Calculations on ferroelectric LiTaO3 [R3c] (gap: HSE06, wavelength: 193, period: 100, width: 30, height: 150) with an index that was given by hand (remark: with an index that was given by hand) yield a wire-grid PER at 193 nm of 30.4 dB, a pass-axis transmittance of the wire grid at 193 nm of 28 %, a n (film, λ = 193 nm) of 3.42 and a film k at 193 nm of 2.24.

With PBEsol, we obtain for Y2AuGa3 [P3m1] a shear modulus G of 55 GPa and an E-modulus of 136 GPa.

With Meep, on r2SCAN with the gap of HSE06, we obtain for IrO7Y3 [Cmcm, orthorhombic] a wire-grid PER at 193 nm of 13.6 dB and a pass-axis transmittance of the wire grid at 193 nm of 44 %.

Calculations on AsCdP [Pna21, orthorhombic] with r2SCAN yield a volumetric mass density of 4.78 g/cm^3, an E_compound − E_competing phases of 26 meV per atom and an E_coh of 2.59 eV per atom.

Calculations on normal spinel cobalt gallate (temperature: 300) with r2SCAN+U yield a four-phonon contribution to the total scattering rate of heat-carrying phonons at room temperature (BTE, r2SCAN+U) of 3.5 % and a thermal-conductivity-weighted median phonon mean free path Λ50 at room temperature (Boltzmann transport, r2SCAN with Hubbard U) of 182.7 nm.

With ensemble Monte Carlo (on r2SCAN's valleys corrected by HSE06), we obtain for chalcopyrite AgGaS2 [I-42d] a relative decrease in electron velocity between the peak-velocity field and twice that field of 36 %, a peak electron drift velocity of 1.942 10⁷ cm/s, a field strength at which the electron drift velocity rises to 90% of its maximum of 39 kV/cm, a Monte Carlo electron mobility along the field of 700 cm2/V·s, an electric field at peak electron drift velocity of 52 kV/cm and an ensemble-averaged electron energy at a field strength of 100 kV/cm of 0.846 eV.

With r2SCAN, we obtain for Au2Ga2Hg [P63/mmc, hexagonal] a shear modulus G of 9 GPa and an E-modulus of 26 GPa.

Calculations on Ca3Nd2Ge4 [P21/c] with r2SCAN yield an EPC constant λ at a p-type doping level of 0.05 holes/atom (r2SCAN) of 0.346, an Allen–Dynes log-average phonon frequency (0.05 holes/atom, r2SCAN) of 13.0 meV, a r2SCAN superconducting transition temperature from anisotropic theory with 0.05 holes per atom of 0.2 K and a SC transition temperature (r2SCAN, hole-doped, 0.05 h⁺/atom) of 0.2 K.

With r2SCAN, we obtain for the (221) surface of ScNi4As2 [P42/mnm] (no spin) a surface energy σ of 1.5 J/m².

With r2SCAN, we obtain for breyite (calcium metasilicate) a volumetric mass density of 3.08 g/cm^3, an E_compound − E_competing phases of 14 meV per atom and an E_coh of 6.32 eV per atom. Experimentally, it has a density of 2.8 g/cm³ (wollastonite).

Calculations on the AuGaSTe(010) surface [Cc, monoclinic] with r2SCAN+rVV10 yield an ionisation energy of 5.9 eV.

With r2SCAN+rVV10, we obtain for As3GeMgRh6 [P-6m2, hexagonal] a compression modulus of 198 GPa.

With r2SCAN, we obtain for orthorhombic ruthenium diboride an electrical resistivity due to phonon scattering at room temperature in the direction of highest conductivity, calculated with r²SCAN of 23.01 μΩ cm, a r2SCAN electrical resistivity anisotropy ratio (max/min) of 1.69, a r2SCAN electron-phonon resistivity at 77 K in the Ziman approximation of 2.83 μΩ cm, a phonon-limited temperature coefficient of resistivity α (r2SCAN, 300 K) of 0.425 % per K, a Drude momentum relaxation time at room temperature calculated with r²SCAN of 13.0 fs and a plasma energy ħω_p (r2SCAN) of 3.65 eV.

Calculations on As3In5Se3 [Cm, monoclinic] with r2SCAN+rVV10 yield a volumetric mass density of 5.42 g/cm^3, an E_compound − E_competing phases of 17 meV per atom and an E_coh of 3.26 eV per atom.

Calculations on the InSnTe2(10-11) surface [R-3m, rhombohedral] with r2SCAN+rVV10 yield a surface energy σ of 0.4 J/m².

Calculations on wurtzite-derived Zn2SbN3 [Cmc21] with Boltzmann equation in r2SCAN yield a ratio of coherence conductivity κc to total lattice thermal conductivity κL at room temperature (BTE with the r2SCAN functional) of 0.56 %, a max-to-min anisotropy ratio of the phonon thermal conductivity at room temperature from r²SCAN BTE calculations of 1.36, a lattice thermal conductivity along the least conductive direction at room temperature (BTE, r2SCAN) of 31.20 W/mK, an average relative linewidth ⟨Γ/ω⟩ at room temperature from the r2SCAN phonon Boltzmann equation of 0.78 % and a κl,avg at room temperature (r²SCAN) of 36.6 W/mK.

With Boltzmann equation in r2SCAN+U, we obtain for NiO8Ta2Zn2 [C2/c, monoclinic] (remark: without scattering by spins) a lattice thermal conductivity anisotropy κ_max/κ_min at room temperature (r2SCAN+U, BTE) of 1.65, a minimum over directions of the lattice thermal conductivity κl at room temperature from Boltzmann transport using r2SCAN with a Hubbard U correction of 3.64 W/mK and an average lattice thermal conductivity at room temperature (r2SCAN+U) of 4.53 W/mK.

Calculations on O4SnTi [Cmmm, orthorhombic] with strained cells' stresses (r2SCAN+U) yield a P-wave modulus (AMSET input) of 366 GPa.

With r2SCAN, we obtain for BeCoHf [Pnma, orthorhombic] a magnetic moment of 0.0 μB per atom.

With r2SCAN, we obtain for MgPt7 [Fm-3m] an intrinsic coherence length ξ0 from r²SCAN of 778 nm, a defect-free London length λL with the r2SCAN functional of 34 nm, an electron–phonon coupling constant times mean square phonon energy in r2SCAN of 77 meV² and a r2SCAN logarithmically averaged phonon energy ħω_log of 11.3 meV.

With Meep, on r2SCAN, we obtain for BFe6Si2 [P-62m, hexagonal] (gap: HSE06) a mask-induced best-focus difference between two pitches of 5.2 nm and a contrast for dense lines and spaces on the mask of 96.3 %.

Calculations on ZnGa2GeN4 [Pmn21] (temperature: 300, grain: 20) with r2SCAN yield a lattice thermal conductivity κL in the c direction at room temperature from the phonon BTE with the r2SCAN functional of 97.76 W/mK.

Calculations on ZrBr [R-3m] with optB86b-vdW yield a formation enthalpy of -1.0 eV per atom.

Calculations on AgSe3Sn2 [Immm, orthorhombic] with r2SCAN+rVV10 yield a CIELAB a* − b* of -3.0.